First-principles data

We ran rev-vdW-DF2 on a 2D form of hexagonal NbSeTe (#186) (3 ML) and found that its density of states within about 0.2 eV of the Fermi level is 1.031 states/eV per atom.
When the (10$\bar{1}$0) surface plane of hexagonal SiC (#194) (10.0 Å thin film) is calculated with PBE+D3(BJ), the density of states within about 0.2 eV of the Fermi level is 0.449 states/eV per atom.
When the (10-10) surface of AuCuSn2 (P-3m1) (3.7 Å film) is calculated with DFT (PBEsol), the density of states within about 0.2 eV of the Fermi level is 0.562 states/eV per atom.
We ran DFT-LDA on the (010) surface plane of orthorhombic TiTa$_3$NbC$_5$ (#44) (4.4 Å thin film) (remark: doubtful) and found that its density of states within about 0.2 eV of the Fermi level is 0.384 states/eV per atom.
When the (111) surface plane of cubic Nb$_3$Sn (#221) (4.8 Å thin film) is calculated with DFT (PBE) (remark: doubtful: the k-mesh, or the interpolation on it, may be too coarse), the density of states within about 0.2 eV of the Fermi level is 1.170 states/eV per atom.
When the (111) surface plane of gamma-FeSi$_2$ (15.6 Å thin film) is calculated with RPBE, the density of states within about 0.2 eV of the Fermi level is 0.875 states/eV per atom and the largest spin moment on one atom is 0.011 μB.
When the (100) surface plane of monoclinic Hf$_2$TiN$_3$ (#12) (6.6 Å thin film) is calculated with DFT (PBEsol) (remark: doubtful), the density of states within about 0.2 eV of the Fermi level is 0.374 states/eV per atom.
When the (11$\bar{2}$0) surface plane of rhombohedral PdNi (#166) (4.0 Å thin film) is calculated with DFT-LDA, the density of states within about 0.2 eV of the Fermi level is 1.885 states/eV per atom, the spin polarisation near the Fermi level is -72.39 % and the largest spin moment on one atom is 0.923 μB.
We ran DFT (PBEsol) on the (001) surface plane of monoclinic TiGeSi (#15) (8.7 Å thin film) and found that its density of states within about 0.2 eV of the Fermi level is 0.765 states/eV per atom.
We ran WC on L11 NiCu (R-3m) and found that its density of states within about 0.2 eV of the Fermi level is 0.911 states/eV per atom, its mean Fermi velocity is 3.349 10⁵ m/s and its largest spin moment on one atom is 0.107 μB.
When the (100) surface plane of orthorhombic PdNiSi$_2$ (#31) (8.5 Å thin film) is calculated with DFT (r2SCAN), the density of states within about 0.2 eV of the Fermi level is 0.375 states/eV per atom.
We ran r²SCAN+rVV10 on Rb2SbCl6 (Fm-3m) and found that its density of states within about 0.2 eV of the Fermi level is 0.356 states/eV per atom.
We ran DFT (PBEsol) on the (110) surface plane of fluorite-type PtAl$_2$ (6.3 Å thin film) (remark: doubtful: the k-mesh, or the interpolation on it, may be too coarse) and found that its density of states within about 0.2 eV of the Fermi level is 0.532 states/eV per atom.
When the (100) surface plane of C38-type MnAlGe (7.7 Å thin film) is calculated with DFT-LDA, the density of states within about 0.2 eV of the Fermi level is 0.705 states/eV per atom, the spin polarisation near the Fermi level is -18.30 % and the largest spin moment on one atom is 2.475 μB.
We ran PBE+D3(BJ) on a (10-11) film of Mg (about 11 Å thick) and found that its density of states within about 0.2 eV of the Fermi level is 0.436 states/eV per atom.
When the (010) surface of TiPtSi2 (Pmc21) (4.7 Å film) is calculated with DFT (r2SCAN), the density of states within about 0.2 eV of the Fermi level is 0.630 states/eV per atom.
We ran vdW-DF-cx on the (010) surface plane of monoclinic Co$_2$AgCu (#8) (5.2 Å thin film) and found that its density of states within about 0.2 eV of the Fermi level is 1.030 states/eV per atom, its spin polarisation near the Fermi level is -67.02 % and its largest spin moment on one atom is 1.789 μB.
We ran DFT (PBE) on the (100) surface plane of orthorhombic Zr$_2$SiGe (#31) (5.7 Å thin film) and found that its density of states within about 0.2 eV of the Fermi level is 0.417 states/eV per atom.
When a 2D form of orthorhombic WCTe (#36) (3 ML) is calculated with DFT-LDA, the density of states within about 0.2 eV of the Fermi level is 0.530 states/eV per atom.
We ran DFT (PBE) on hcp Pd and found that its density of states within about 0.2 eV of the Fermi level is 2.425 states/eV per atom and its mean Fermi velocity is 2.168 10⁵ m/s.
When the (0001) surface plane of hexagonal Mn$_3$Sn (#194) (8.5 Å thin film) is calculated with DFT (PBE), the density of states within about 0.2 eV of the Fermi level is 1.090 states/eV per atom, the spin polarisation near the Fermi level is -2.87 % and the largest spin moment on one atom is 2.600 μB.
When the (110) surface plane of orthorhombic TiNbSi$_4$ (#22) (6.2 Å thin film) is calculated with DFT (PBE), the density of states within about 0.2 eV of the Fermi level is 0.644 states/eV per atom.
We ran DFT-LDA on the (0001) surface plane of hexagonal Pt$_2$Si$_3$ (#194) (18.2 Å thin film) and found that its density of states within about 0.2 eV of the Fermi level is 0.318 states/eV per atom.
We ran DFT (PBEsol) on orthorhombic HfNb$_2$CN$_2$ (#44) and found that its density of states within about 0.2 eV of the Fermi level is 0.309 states/eV per atom.
We ran DFT (PBE) on the (010) surface plane of orthorhombic Nb$_2$AsP (#44) (5.1 Å thin film) and found that its density of states within about 0.2 eV of the Fermi level is 0.972 states/eV per atom.
When the (11$\bar{2}$0) surface plane of trigonal Nb$_2$C (#164) (6.3 Å thin film) is calculated with DFT (PBEsol), the density of states within about 0.2 eV of the Fermi level is 0.848 states/eV per atom.
When rhombohedral CuCrSe$_2$ (#160) is calculated with DFT (PBEsol) (remark: doubtful), the density of states within about 0.2 eV of the Fermi level is 0.156 states/eV per atom and the spin polarisation near the Fermi level is 83.51 %.
We ran RPBE on the (100) surface plane of tetragonal PdNiGe (#129) (7.3 Å thin film) and found that its density of states within about 0.2 eV of the Fermi level is 0.481 states/eV per atom.
We ran optB88-vdW on the (110) surface of TiWSi4 (F222) (6.1 Å film) and found that its density of states within about 0.2 eV of the Fermi level is 0.624 states/eV per atom.
We ran DFT (PBE) on the (11-20) surface of L11 PtCo (R-3m) (4.1 Å film) (remark: doubtful) and found that its density of states within about 0.2 eV of the Fermi level is 1.531 states/eV per atom.
When MgIn (P4/mmm) is calculated with DFT (PBEsol), the density of states within about 0.2 eV of the Fermi level is 0.393 states/eV per atom and the mean Fermi velocity is 12.95 10⁵ m/s.
We ran DFT (r2SCAN) on the (001) surface plane of cubic V$_4$GaS$_8$ (#216) (9.7 Å thin film) (remark: doubtful) and found that its density of states within about 0.2 eV of the Fermi level is 0.247 states/eV per atom and its spin polarisation near the Fermi level is -52.26 %.